Computed values

1. LuScO2 in R-3m: r²SCAN elastic modulus c11 193 GPa, elastic modulus c12 72.3 GPa, elastic modulus c13 97.5 GPa, elastic modulus c33 291 GPa, elastic modulus c44 56.7 GPa, elastic modulus c14 -11.9 GPa
2. CsV2AsO8 in P-3: r²SCAN cell volume per atom 16 Å³/atom
3. Sr2Pd3O8 in C2/m: r2SCAN shifted to the HSE06 gap long-wavelength refractive index 2.38, optical permittivity ε_opt 5.67, 589 nm refractive index 2.54, Δn (long-wavelength limit) 0.243, 589 nm birefringence 0.278, optical absorption edge at 1 μm⁻¹ (direct transitions only) 2.79 eV
4. BaMg3Au in P21/m: r²SCAN shortest Mg–Au bond length 2.79 Å, shortest Ba–Au bond length 3.27 Å
5. iron metagermanate in C2/c: r2SCAN+U m*_DOS (electrons) 0.37 mₑ, effective density of states for electrons at room temperature 5.7e+18 per cm³, CB1–CB2 separation within the CBM spin channel 1.54 eV, effective hole mass for density of states calculations 25 mₑ, effective density of states for holes at room temperature 3.1e+21 per cm³, energy separation to the next valence band of the same spin 0.00 eV
6. K3Sm2HoTe6 in C2/m: r2SCAN+rVV10 shifted to the HSE06 gap long-wavelength refractive index 2.50, optical permittivity ε_opt 6.27, 589 nm refractive index 2.82, Δn (long-wavelength limit) 0.181, 589 nm birefringence 0.332, optical absorption edge at 1 μm⁻¹ (direct transitions only) 2.78 eV
7. face-centered cubic actinium: r²SCAN volume-normalized absorption cross section of a small nanosphere in water (400–700 nm) 15 μm²/μm³, volume-normalized absorption cross section of a small nanosphere in water (700–1350 nm) 4.0 μm²/μm³
8. Ti4CNS2 in P-3m1: r²SCAN cell volume per atom 12 Å³/atom
9. Y2PdPt9 in P4/mmm: r²SCAN reflectivity for light of wavelength 450 nm 57 %, reflectivity for light of wavelength 550 nm 57 %, reflectivity for light of wavelength 633 nm 54 %, reflectivity for light of wavelength 650 nm 54 %
10. strontium cyanate in R3c: r²SCAN ρ 3.32 g cm⁻³
11. YNi2Ir3 in P6/mmm: r²SCAN elastic modulus c11 359 GPa, elastic modulus c12 183 GPa, elastic modulus c13 144 GPa, elastic modulus c33 398 GPa, elastic modulus c44 101 GPa
12. Eu2PtSi3 in P6/mmm: r²SCAN volume-normalized absorption cross section of a small nanosphere in water (400–700 nm) 13 μm²/μm³, volume-normalized absorption cross section of a small nanosphere in water (700–1350 nm) 8.9 μm²/μm³